Computed values

| compound | space group | method | remark | result |
|---|---|---|---|---|
| L12 PtNi3 | - | GGA-PBE | - | density of states N(E) averaged over approximately EF ± 0.2 eV 1.622 states/eV per atom; spin polarization around the Fermi energy -70.59 %; GH 91.09 GPa; VRH-averaged elastic modulus E 237.9 GPa; C11 281.9 GPa; C12 165.0 GPa |
| tetragonal SnP | I4mm | r²SCAN | doubtful: it includes the strain energy of another functional's geometry | enthalpy of formation -0.01 eV per atom |